Calculated properties

| Crystal | System | Method | Remark | Zr 3d5/2 core-electron binding energy (CEBE) from the adsorbate-free substrate's vacuum level on a scale anchored to one measured line [eV] |
|---|---|---|---|---|
| hydroxyl-covered monoclinic ZrO₂(1̄11) with a bridging OH density of 4.5 × 10¹⁴ cm⁻² | surface Zr atom (bonded to 6 O, and to O of the adsorbate; 1.8 Å below the adsorbate-free surface's top heavy atom) beside the adsorbed product of the step OH* + MeSO3H → O3SMe* + H2O, coverage 0.75 per nm² | HSE06 ΔSCF on r2SCAN+rVV10 geometries | its lab check passed, but had no case like this; its calibration, in a metal, may not carry over; the product may have lower forms; less sure for a transition metal in a compound | 186.38 |